Simulation summary

Formula  Symmetry  System  Method  Density of electronic states g(E) within roughly 0.4 eV on either side of the Fermi level [states/eV per atom]  Strain energy per atom [meV/atom]  Average in-plane stress (tensile positive) [GPa]
Ta$_{3}$Nb$_{4}$Co$_{6}$  R$\bar{3}$m, #166  -1.5% (0001) biaxial strain  DFT-PBEsol  1.048  9.102  -6.721